Computed values

compound  symmetry  system  method  ionization potential [eV]
WB₂O₆  P2₁2₁2  (001) surface plane  r2SCAN+U+rVV10  8.40